DFT results

At the vdW-DF level, a 2D sheet of ordered Mo0.75W0.25SSe (space group R3m, rhombohedral) (1L) shows a calculated band gap of 1.52 eV.
According to PET-MAD-S 1.6 (machine-learned potential), SrCd3F8 (space group Pm-3m) has a ΔHf of -2.94 eV/atom.